## low-density a-InGaZnO4 model with ρ = 5.24 g·cm⁻³, O atom (neighbours Ga at 2.02 Å (which has 5 O), Ga at 2.08 Å (4 O), In at 2.14 Å (4 O), In at 2.24 Å (5 O)), defect-free quenched configuration #3, spectral broadening 1 eV, measured ZnO peak used as the energy calibration standard
r2SCAN with half a core hole results
remark: such values missed their lab check; a learned potential made the glass
O K-edge absorption threshold (taken at a cross-section of 0.25 Mb): 531.30 eV
O K-edge absorption centroid position in the 528–548 eV window: 538.54 eV
energy position of peak 1 of 5 in the O K-edge X-ray absorption near-edge structure: 532.8 eV
O K-edge XAS peak position (peak 2 of 5): 536.0 eV
energy of the 3rd of 5 peaks in the O K-edge XAS spectrum: 538.1 eV
X-ray absorption peak energy E_p (O K edge, 4th of 5 peaks): 540.9 eV